[DFT-r2SCAN] Zn₃Be₂SSe₄ [R3m, rhombohedral]: formation energy = -0.9 eV per atom
[rev-vdW-DF2] Ag₂KPCl₆ [R3, rhombohedral]: formation energy = -0.9 eV per atom